orthorhombic Sm₂FeN₃ in Immm | r²SCAN | net moment without 4f moments 0.00 μB per formula unit